MgCdS2 (space group Cm, #8) | r2SCAN | ρ_calc 3.482 g/cm³ | mean NN distance 2.469 Å | a-axis lattice constant 13.52 Å | cell length b 4.083 Å | unit cell dimension c 7.049 Å | angle between the a and c axes of the conventional cell 100.1 deg
SbAsAg2Se4 (space group P2/m, #10) | r²SCAN+D3(BJ) | density of states within about 0.4 eV of the Fermi energy 0.147 states/eV per atom | mixing enthalpy with respect to R-3m SbAgSe2 and R-3m AsAgSe2 11.44 meV atom⁻¹
Hg4PoTe3 (space group Pm-3m) | HSE06 | theoretical electronic band gap 0.0 eV
LuScCu2O2Se2 (space group P4mm), neutral H interstitial, 32-atom cell, from the pure elements | optB86b-vdW (remark: doubtful: it includes the strain energy of another functional's geometry) | defect formation enthalpy ΔH_f 1.5 eV
LiGe2As3 (space group Imm2, #44) | r2SCAN | density of states within about 0.4 eV of the Fermi energy 0.070 states/eV per atom | G_Hill 26.47 GPa | aggregate Young's modulus Y (VRH) 67.28 GPa | isotropic Poisson ratio (VRH) 0.271 | longitudinal sound velocity v_l (polycrystalline) 4.311 km/s | S-wave velocity of the polycrystalline material 2.416 km/s
Cs2IrCl4Br2 (space group I4/mmm) | LDA | magnetization M 0.1 μB per atom
K2TlVSe4 (space group I-42m, #121), (001) surface plane, 11.4 Å slab | HSE06 | theoretical electronic band gap 1.9 eV
zinc blende beryllium sulphide, point defect Bi_Be, 6.25% Bi-doped | PBEsol (remark: doubtful: the moment doesn't fit the electron count, so bands are partly filled on this k-mesh) | theoretical largest energy gap near the Fermi level 1.563 eV | theoretical ε(lowest unoccupied) − ε(highest occupied) 0.000 eV; vs observed: undoped BeS (F-43m): band gap = 5.5 eV
Ni2BiSbAsP (space group P21, #4) | PET-OMat-S (machine-learned potential) | bulk modulus 100 GPa
MnP-type FeAs (space group Pnma) | BEEF-vdW (remark: not the ground state) | magnetization M 0.2 μB per atom
NbWMo2Se8 (space group Cm, #8), point defect H_i^0, 24-site supercell | LDA | density of states within about 0.4 eV of the Fermi energy 0.358 states/eV per atom
wurtzstannite copper zinc tin sulfide, point defect Ga_Zn, 1 of 4 replaced | HSE06 (remark: doubtful) | theoretical largest energy gap near the Fermi level 0.800 eV
europium hydride chloride (space group P4/nmm, #129) | PBEsol | a-axis lattice constant 3.924 Å | unit cell dimension c 6.795 Å | ρ_calc 5.981 g/cm³ | mean NN distance 2.580 Å | average distance from Eu to its 4 nearest neighbors 2.395 Å; vs observed: a = 4.074, c = 6.896 Å (PbFCl type)
pyrite-type platinum dinitride, point defect Nb_Pt, 1 of 8 replaced | PBEsol | energy of substitution -0.1 eV
Zr3NbSi4C8 (space group Pm, #6) | HISS | density of states within about 0.4 eV of the Fermi energy 0.171 states/eV per atom
SrLaVO4 (space group Cmcm, #63) | HSEsol (remark: doubtful) | theoretical electronic band gap 0.6 eV
Hf2S (space group P63/mmc), Mn substituting for Hf, 1 in 16 | AM05 | density of states within about 0.4 eV of the Fermi energy 0.442 states/eV per atom | spin polarisation of the electronic states near the Fermi level 6.11 % | net spin magnetization integrated over the cell 4.284 Bohr magnetons | highest spin moment of any atom 3.677 Bohr magnetons
Cd6HgTe7 (space group R3m, #160), point defect Cd_Te^0 (site 2 of 7), 42-site supercell | r2SCAN | highest spin moment of any atom 0.000 Bohr magnetons
Ag2MnAlS4 (space group I-4), neutral Ag vacancy (site 1 of 2), 32-atom cell | PBEsol (remark: doubtful: the average over energy may be far from the value at the Fermi level itself, and can even change the other way) | density of states within about 0.4 eV of the Fermi energy 0.354 states/eV per atom
RbLiSe (space group P4/nmm, #129), point defect Li_Se^0, 24-site supercell | r2SCAN | net spin magnetization integrated over the cell 1 Bohr magnetons | highest spin moment of any atom 0.034 Bohr magnetons
Nb3V8Mo (space group P3m1, #156), point defect Ta_Nb (next to 4 Nb and 12 V), 1 of 9 replaced | HSE06 | density of states within about 0.4 eV of the Fermi energy 0.548 states/eV per atom
La3AlO (space group Pm-3m, #221) | MACE-MPA-0 (machine-learned potential) | bulk modulus 69 GPa
Pt6Cu5As (space group Immm, #71), point defect V_Pt^0 (next to 1 As, 7 Cu and 4 Pt), 36-site supercell | BEEF-vdW | density of states within about 0.4 eV of the Fermi energy 0.460 states/eV per atom
elemental silicon (space group P21/m, #11), point defect P_Si (site 6 of 9), 1 of 36 replaced | r²SCAN+SOC | theoretical largest energy gap near the Fermi level 0.635 eV | theoretical ε(lowest unoccupied) − ε(highest occupied) 0.000 eV; vs observed: undoped Si (cubic, Fd-3m): band gap = 1.11 eV